1. ZrS$_2$Br$_2$ [P$\bar{1}$]: r2SCAN+rVV10 mean Bader basin volume (Zr) 12.4 Å³, mean Bader basin volume (S) 25.7 Å³, mean Bader basin volume (Br) 33.3 Å³
2. Fe$_5$Ti$_2$SiB$_2$ [P4/mbm]: r²SCAN mean Bader basin volume (Ti) 8.8 Å³, mean Bader basin volume (Fe) 11.3 Å³, mean Bader basin volume (Si) 11.8 Å³, mean Bader basin volume (B) 8.1 Å³
3. Pt$_3$Fe [Cmmm]: r²SCAN mean Bader basin volume (Fe) 10.2 Å³, mean Bader basin volume (Pt) 16.2 Å³
4. Nb$_3$Te [Pm$\bar{3}$n]: r²SCAN mean Bader basin volume (Nb) 16.6 Å³, mean Bader basin volume (Te) 23.5 Å³
5. Mg$_4$B$_2$S$_6$O$_{25}$ [P$\bar{3}$]: r²SCAN mean Bader basin volume (Mg) 4.7 Å³, mean Bader basin volume (B) 1.1 Å³, mean Bader basin volume (S) 3.3 Å³, mean Bader basin volume (O) 15.1 Å³
6. SnGa$_4$Pd$_3$La$_2$ [P$\bar{4}$m2]: r²SCAN mean Bader basin volume (La) 22.4 Å³, mean Bader basin volume (Pd) 22.4 Å³, mean Bader basin volume (Ga) 17.1 Å³, mean Bader basin volume (Sn) 23.9 Å³
7. Bi$_3$SbTe$_6$ [P2$_1$/m]: r2SCAN+rVV10 mean Bader basin volume (Bi) 27.6 Å³, mean Bader basin volume (Sb) 28.5 Å³, mean Bader basin volume (Te) 40.8 Å³
8. Zn$_2$PbCs$_2$Se$_4$ [C2/m]: r2SCAN+rVV10 mean Bader basin volume (Cs) 37.7 Å³, mean Bader basin volume (Pb) 25.1 Å³, mean Bader basin volume (Zn) 14.6 Å³, mean Bader basin volume (Se) 35.3 Å³